{"formula": "rhombohedral SnSb2Te4", "sg": "R-3m", "case": "substitutional gallium impurity at the tin site, substituted fraction x = 1/4", "xc": "r2SCAN+rVV10", "lattice parameter a [angstrom]": 4.300, "lattice constant c [angstrom]": 41.68, "average distance from the impurity site to the 6 nearest atoms [angstrom]": 3.039, "relative change in volume per atom [%]": -2.432}
{"formula": "monoclinic AlGa2PAs2", "sg": "C2/m", "xc": "LDA", "atomic volume [Å^3/atom]": 17.5}
{"formula": "trigonal ZrTaSe4", "sg": "P-3m1", "case": "substitutional bromine impurity at the selenium site (next to 3 Ta), substituted fraction x = 1/16", "xc": "HSE06+D3(BJ)", "DOS within ~0.4 eV of E_F [states/eV per atom]": 0.263}
{"formula": "Pt5Cu4", "sg": "I4/mmm", "case": "(100) surface, 16.1 Å film", "xc": "r2SCAN+SOC", "DOS within ~0.2 eV of E_F [states/eV per atom]": 0.876}
{"formula": "Pd2GeO6", "sg": "C2/m", "xc": "rVV10", "lowest zone-center optical phonon frequency (negative if imaginary) [cm^-1]": 123.2}
{"formula": "tetragonal TiPt2Cu", "sg": "I4/mmm", "xc": "PET-OMat-S (machine-learned potential)", "elastic stiffness c44 [GPa]": 107.9, "Voigt-Reuss-Hill Poisson ratio ν_VRH": 0.309}
{"formula": "Hf3Ti2Se9Te", "sg": "P3m1", "xc": "r2SCAN", "DOS within ~0.4 eV of E_F [states/eV per atom]": 0.209}
{"formula": "HfTi4MoN6", "sg": "C2/m", "xc": "r2SCAN", "shortest nearest-neighbor distance [angstrom]": 2.063}